Computed values

Y₂ScAlN₄ (R3̄m)
functional: PET-OMAD-S (machine-learned potential)
remark: without LO-TO splitting
highest phonon wavenumber at q = 0 (without LO–TO splitting): 653 cm^-1